Calculated properties

r²SCAN+rVV10 run on SrTaN2 in P2_1/m finished: net spin moment = 0.0 μB per atom
r²SCAN+U run on nickel(II) selenite in Pnma finished: net spin moment = 0.0 μB per atom
r2SCAN run on GdY7Si8O28 in P1 (remark: the magnetic order is undecided) finished: net spin moment = 0.2 μB per atom
r²SCAN+rVV10 run on Cs2K2Ba5O7 in P-3m1 finished: net spin moment = 0.0 μB per atom